Relaxed structures from a DFT study of Si on Zr's site next to Ti on Zr's site in ZrO2 (P21/c)

They can include metastable forms, forms that only their symmetry keeps from distorting, and reference structures, such as a clean host or a free molecule. Many lattices were held, and may come from another functional. Learned potentials proposed many of the starting structures, and made any amorphous part.

A supercell with the defect (96 O, 1 Si, 1 Ti and 46 Zr atoms, charge +1, net moment 1 μB), relaxed in HSE06:
144
Lattice="-4.2917 -10.4497 -5.2508 4.2917 -10.4497 5.2508 -11.1685 5.2249 5.2802" pbc="T T T"
Zr -3.391 -10.253 -3.715
O -4.947 -8.984 -2.963
O -4.517 -11.775 -2.475
O -4.524 -6.509 -2.478
O -2.655 -9.565 -1.857
O -2.617 -14.788 -1.824
O -7.768 -9.541 -1.836
O -2.621 -4.325 -1.842
Zr -6.084 -10.671 -1.516
Zr -6.055 -5.437 -1.488
Zr -3.825 -8.034 -1.16
Zr -3.807 -13.287 -1.085
Zr -8.969 -8.055 -1.079
O -2.094 -12.176 -0.781
O -7.259 -12.139 -0.774
O -12.377 -6.964 -0.78
O -7.264 -6.918 -0.771
O -2.111 -6.944 -0.806
O -2.115 -17.418 -0.707
O -5.365 -9.168 -0.187
O -0.189 -14.469 -0.107
O -5.372 -14.41 -0.112
O -10.529 -9.182 -0.098
O -0.227 -9.184 -0.138
O -10.542 -3.958 -0.112
O -0.235 -3.952 -0.139
O -5.361 -3.948 -0.124
O -4.924 -11.721 0.145
O -4.927 -6.487 0.131
O 0.107 -17.128 0.175
O -10.069 -6.502 0.157
O -13.486 -3.546 0.721
O -3.032 -13.987 0.791
O -8.182 -8.749 0.791
O -3.046 -8.737 0.767
O -8.185 -3.537 0.779
O -3.028 -3.493 0.757
Ti -1.509 -17.935 1.139
Zr -6.511 -12.833 1.116
Zr -1.34 -12.848 1.116
Zr -11.644 -7.627 1.131
Zr -6.49 -7.612 1.107
Zr -1.353 -7.61 1.087
Zr -11.685 -2.417 1.096
Zr -6.489 -2.385 1.113
Zr -1.34 -2.414 1.14
Zr 0.892 -15.498 1.533
Zr -4.282 -15.433 1.532
Zr -4.226 -10.225 1.514
Zr 0.879 -10.21 1.49
Zr -9.404 -5.007 1.544
Zr -4.24 -5.001 1.529
Zr 0.924 -5 1.518
Zr -4.227 0.234 1.541
Zr -9.407 -10.208 1.556
O -2.522 -16.611 1.832
O -2.515 -11.356 1.845
O -2.529 -6.112 1.828
O -7.696 -0.92 1.848
O -2.541 -0.907 1.84
O -7.699 -11.345 1.864
O -7.71 -6.161 1.885
O -12.841 -6.128 1.876
O -5.797 -14.323 2.509
O -0.664 -14.32 2.516
O -10.962 -9.093 2.543
O -5.789 -9.112 2.494
O -0.612 -9.105 2.486
O -11.002 -3.893 2.501
O -5.801 -3.88 2.496
O -0.645 -3.873 2.507
O -5.809 1.345 2.515
O -5.349 -6.561 2.743
O -5.328 -17.014 2.764
O -5.354 -11.787 2.772
O -0.174 -11.789 2.759
O -10.499 -11.71 2.812
O -10.509 -6.56 2.8
O -0.212 -6.566 2.766
O -10.531 -1.37 2.754
O -5.35 -1.33 2.757
O -8.585 -14.778 3.408
O -3.467 -14.773 3.393
O -8.594 -9.498 3.44
O -3.448 -9.542 3.406
O -8.638 -4.302 3.414
O -3.457 -4.303 3.392
O -8.625 0.885 3.405
O 1.624 -9.625 3.508
Zr -6.917 -15.916 3.74
Zr -6.917 -10.67 3.734
Zr -1.761 -10.674 3.739
Si 2.805 -10.746 3.7
Zr -12.078 -5.456 3.747
Zr -6.922 -5.443 3.743
Zr -1.775 -5.445 3.731
Zr -12.068 -0.222 3.749
Zr -6.917 -0.222 3.739
Zr -12.079 -10.693 3.779
Zr -9.814 -13.314 4.084
Zr 0.463 -13.299 4.137
Zr -4.664 -8.055 4.148
Zr -9.814 2.388 4.107
Zr -4.673 -13.292 4.159
Zr -9.803 -8.055 4.216
Zr 0.454 -8.01 4.192
Zr -9.83 -2.828 4.16
Zr -4.676 -2.842 4.165
O -8.152 -12.184 4.441
O -2.965 -12.155 4.47
O 2.237 -12.078 4.474
O -2.95 -6.945 4.458
O -8.135 -1.701 4.476
O -8.172 -6.839 4.614
O -6.237 -9.165 5.143
O -1.042 -9.178 5.141
O -6.242 -3.957 5.103
O -5.778 -6.496 5.336
O -5.833 -11.733 5.39
O -0.624 -11.719 5.38
O -10.941 -6.493 5.431
O -0.622 -6.502 5.386
O -10.947 -1.271 5.4
O -5.788 -1.264 5.397
O -10.782 3.812 5.538
O -3.897 -8.756 6.035
O -3.889 -3.526 6.021
O -9.064 -8.709 6.12
O 1.305 -8.668 6.094
O -9.059 -3.54 6.077
O -9.046 1.689 6.06
Zr -7.288 -7.617 6.409
Zr -2.213 -7.616 6.373
Zr -7.341 -2.376 6.364
Zr -5.105 -10.248 6.781
Zr -5.13 -5.027 6.806
O -8.585 -11.392 7.095
O -3.347 -6.106 7.077
O -8.574 -0.94 7.16
O -8.44 -6.028 7.382
O -6.532 -3.732 7.672
O -6.695 -9.176 7.762
O -6.032 -6.703 7.897
O -7.209 -4.804 9.955
